DFT results

r2SCAN+rVV10 gives Ba2Cu2SSe2 (space group C2/m, No. 12) an elastic modulus c44 of 32.8 GPa, an elastic modulus c55 of 28.0 GPa, an elastic modulus c66 of 19.1 GPa, an elastic modulus c15 of 5.8 GPa, an elastic modulus c25 of 3.2 GPa and an elastic modulus c35 of -6.5 GPa.
r2SCAN predicts that MgPd2Sn2 (space group Pmmn) has an elastic modulus c44 of 40.9 GPa, an elastic modulus c55 of 42.6 GPa and an elastic modulus c66 of 26.4 GPa.
r2SCAN gives PdSbZr (space group Pnma, No. 62) an elastic modulus c11 of 178 GPa, an elastic modulus c12 of 124 GPa, an elastic modulus c13 of 91.0 GPa, an elastic modulus c22 of 182 GPa, an elastic modulus c23 of 126 GPa and an elastic modulus c33 of 213 GPa.
r2SCAN+rVV10 predicts that rubidium tetrathiotungstate (space group Pnma, No. 62) has an elastic modulus c44 of 7.9 GPa, an elastic modulus c55 of 11.0 GPa and an elastic modulus c66 of 9.1 GPa.